Calculated properties

Calculations on C12H12N10NiO4S2 (space group P-1) with r2SCAN+rVV10 yield a hole mass mh at 19 degrees from [110] of 6.7 m0 and a hole mass mh at 19 degrees from [1−10] of 31 m0. Calculations on Ag3Mg2RuO6 (space group C2/m) with DFT (r2SCAN) yield a hole effective mass at 11° from the c axis of 1.0 m0, a hole effective mass along the b axis of 2.4 m0 and an effective hole mass along a direction tilted 11° from the normal to the b–c plane of 12 m0.